DFT results

As in place of one Ti atom in the top plane of the Si/Ti-terminated C54-TiSi2(131) surface (axis convention a < b < c) was studied in rev-vdW-DF2 (remark: metastable, as the impurity lies lower away from the site), where its height of As relative to the top atomic plane of the clean surface equals -0.16 Å, its shift of As from its lattice site equals 0.40 Å, its distance from the arsenic atom to its nearest silicon neighbor equals 2.48 Å, its distance from the arsenic atom to its nearest titanium neighbor equals 2.86 Å, its Bader charge on As equals -0.46 e and its largest shift in a host atom's position equals 0.41 Å.